DFT results

| Compound | Space group | Case | Functional | Remark | Highest Γ-point phonon frequency [cm-1] |
|---|---|---|---|---|---|
| C3FN | P2_1/m, #11 | - | HSE06+D3 | without LO-TO splitting | 2485 |
| Re2CoGa | F-43m | - | PBEsol | without LO-TO splitting | 210 |
| Ga2CuAgTi2 | P-6m2, #187 | 12 GPa | r2SCAN | without LO-TO splitting | 311 |
| Ti3ZrRu4 | Pmmm | - | PBEsol | without LO-TO splitting | 287 |